Calculations on anatase TiO2 with 2 P for Ti and 2 N for O in 8 formula units (lowest arrangement found, stress-free, space group P21, the ideal anatase cell's axes a ≤ b) with DFT-LDA (remark: the same calculation in r2SCAN+rVV10 missed its lab check) yield a soft-mode frequency along a of 436 cm-1, a soft-mode frequency along b of 436 cm-1, a soft-mode frequency along c of 427 cm-1, a soft-mode share of the ionic permittivity along a of 0.15, a soft-mode share of the ionic permittivity along b of 0.15 and a soft-mode share of the ionic permittivity along c of 0.22. Calculations on Ruddlesden-Popper-type Ca$_{2}$ZrO$_{4}$ (Pbca film, 0% equibiaxial strain in the (001) film plane, a ≤ b in the ideal Ruddlesden-Popper cell setting) with DFT-LDA (remark: the same calculation in r2SCAN+rVV10 missed its lab check; r2SCAN+rVV10 missed a lab check of how strain shifts anatase's soft mode) yield a soft-mode frequency along a of 88 cm-1, a soft-mode frequency along b of 88 cm-1, a soft-mode frequency along c of 204 cm-1, a soft-mode share of the ionic permittivity along a of 0.16, a soft-mode share of the ionic permittivity along b of 0.16 and a soft-mode share of the ionic permittivity along c of 0.31.